Calculated properties

ωB97M-V//r²SCAN+rVV10 run on bare GaP(110), etch step (*Br)(*P)GaBr2 → the surface without it + GaBr3(g) (GaBr3 leaving; once the site has reacted with 3 Br2), 1.25 nm² cell (remark: not checked against measurements; no saddle was found) finished: activation barrier = 1.16 eV, overall barrier (largest rise from any state to a later one, desorption included) = 1.16 eV
DFT-HSE06 run on monoclinic hafnium oxide (space group P21/c), (V_O–Y_Hf) defect complex, on the O site with 3 Hf neighbours at a mean 2.08 Å, net spin 0 μB at charge -1 and 1 μB at charge -2 (remark: the pair isn't bound at some charges; the host also self-traps holes; such energies were too low in their lab check) finished: vertical emission energy if radiative (hole capture at charge -2) = 4.78 eV
r²SCAN+rVV10//rev-vdW-DF2 run on solid Li4Na4(OtBu)8, molecular crystal, space group P21, 4 formula units per primitive cell (remark: the same calculation in rev-vdW-DF2 missed its lab check on differences between like compounds) finished: static sublimation energy (no vibrations) = 159.3 kJ/mol, sublimation enthalpy at 298 K (estimated as the static energy minus 2RT) = 154.3 kJ/mol
PBE0-D3(BJ)/SMD//B3LYP-D4 run on aqueous HF2⁻-induced Si–Si bond cleavage in SiF3–SiH2CH3, a cluster model for Si:C, 3 further explicit waters, etchant at 1 mol/L, associative path (remark: this method missed its lab check; the change with temperature is unreliable) finished: log10 of the Eyring rate per bond in s⁻¹ (80 °C, 1 mol/L of etchant) = -0.8
DFT (LDA) run on an antiparallel bilayer of CdI2-type ZnBr2 on SnSe2 in AbC AcB stacking, sites lettered from the bottom, anions in capitals, strained to a common lattice (remark: not checked against measurements) finished: calculated band gap = 0.7 eV
RPBE//rev-vdW-DF2 run on reaction AlH3(N(CH3)3)* → AlH3* + N(CH3)3* on Al-terminated Al3Ta(110) precovered with 17.2 Al per nm², 1.4 nm² cell finished: activation barrier from the adsorbed reactant = 0.75 eV, energy of the transition state relative to the gas-phase reactant = 0.74 eV, energy of the transition state less that on the clean surface, both relative to the gas = 1.04 eV
DFT-r2SCAN run on diamond-cubic germanium, (V_Ge–As_Ge) defect complex, in its lowest form at each charge finished: relaxation volume (charge -2, Fermi level at the valence band top) = -16.3 Å³, relaxation volume (charge -2, Fermi level at the conduction band bottom) = -31.2 Å³, slope of the formation energy with tensile biaxial strain in the (001) plane (charge -2, Fermi level at the valence band top, minimum over orientations) = 75 meV/%, slope of the formation energy with tensile biaxial strain in the (001) plane (charge -2, Fermi level at the valence band top, maximum over orientations) = 135 meV/%, slope of the formation energy with tensile strain under uniaxial stress along [110] (charge -2, Fermi level at the valence band top, minimum over orientations) = 15 meV/%, slope of the formation energy with tensile strain under uniaxial stress along [110] (charge -2, Fermi level at the valence band top, maximum over orientations) = 117 meV/%
ωB97M-V//r²SCAN+rVV10 run on α-Al2O3(0001), hydroxylated, 15.3 bridging OH groups/nm², reaction O-H* + Ir(acac)3 → O-Ir(acac)2* + Hacac (first ligand exchange), 1.37 nm² cell (remark: not checked against measurements; a structure isn't fully relaxed) finished: reaction energy (from the separated reactants to the separated products, at the best site found) = 0.19 eV
HISS run on bixbyite In2O3 (space group Ia-3), Te on O's site, net spin 0 μB at charge +2 and 1 μB at charge +1 (remark: one charge is never the lowest (negative U); from an extrapolated curve; such values missed their lab check) finished: relaxation energy (charge +1, from the geometry of charge +2) = 1.18 eV, Huang Rhys factor (charge +1, from the geometry of charge +2) = 42
HISS run on extra O atom at an interstitial site near the amorphous HfO2/amorphous Al2O3 interface, 4.9 Å into the amorphous Al2O3 from interface 1, bonded to 2 Al + 1 O at charge 0, bonded to 3 Al at charge -2, Fermi level at the VBM of amorphous HfO2, against O2 molecules (remark: one site in one model; the defect moves or rebonds away from this site; not converged with the cell's size; its depth differs with its charge; not checked against measurements) finished: formation energy (charge -1) = 3.95 eV, formation energy (charge -2) = 6.29 eV
DFT-HSE06 run on luzonite Ga3AlAs4 (space group P-43m), Ti on Ga's site, an ordered alloy (remark: this method missed its lab check) finished: highest stable charge = 1 e, lowest stable charge = -1 e
DFT-HSE06 run on α-quartz SiO2 (space group P3221), Sn on Si's site next to a vacancy of O, in its lowest form at each charge (remark: the supercell may bias an open shell's anisotropy; not checked against measurements) finished: lowest principal value of the elastic dipole (positive if it expands the crystal) (charge -1, Fermi level at the valence band top) = -3.3 eV, middle principal value of the elastic dipole (positive if it expands the crystal) (charge -1, Fermi level at the valence band top) = 3.3 eV, highest principal value of the elastic dipole (positive if it expands the crystal) (charge -1, Fermi level at the valence band top) = 6.8 eV
LC-ωPBE-D3(BJ)/SMD//B3LYP-D4 run on aqueous cleavage of the In-O bond of In(OH)2(H2O)-OSn(OH)3 (a cluster model of an oxide of In, Ga, Zn or Sn, such as IGZO or ITO) by F⁻, 3 further explicit waters, etchant at 1 mol/L, a path on which the metal first binds the new group (remark: this method missed its lab check; includes the metal's uptake of water; the metal may hold too few waters; forms with a further bridge, which can be much lower, were left out) finished: Gibbs energy of the intermediate relative to the separated reactants (with the bond whole and a new group other than water on the metal, 25 °C) = -93.4 kJ/mol
DFT-r2SCAN run on amorphous In-Zn-O with In:Zn = 1:3, Zn atom (bonded to 4 O; 3.11 Å from the defect) at interstitial H (charge -1; as H on metal; nearest metals Zn at 1.5 Å, Zn at 1.8 Å, Zn at 2.1 Å, Zn at 2.7 Å and Zn at 3.1 Å) (remark: such values missed their lab check; a learned potential made the glass; usually not the lowest form at this charge; the sign means little, as η is near 1) finished: quadrupole coupling C_Q of ⁶⁷Zn = 14.4 MHz, field-gradient asymmetry η = 0.94
DFT-r2SCAN run on AlTi2C (space group P63/mmc), vacancy-mediated migration of gallium, on Al's site, paired with a vacancy of Al (remark: this method missed its lab check; diffusion in real samples may be far faster) finished: activation energy of diffusion with equilibrium vacancies (against bulk Al) = 3.85 eV
DD-RSH-CAM run on ZrSiO4 (space group I41/amd), Rh on Si's site (remark: less sure for a partly filled d or f shell) finished: transition level above valence band (+1/0) = 2.37 eV, transition level below conduction band (+1/0) = 5.63 eV, transition level above valence band (0/-1) = 3.92 eV, transition level below conduction band (0/-1) = 4.08 eV, transition level above valence band (-1/-2) = 4.80 eV, transition level below conduction band (-1/-2) = 3.20 eV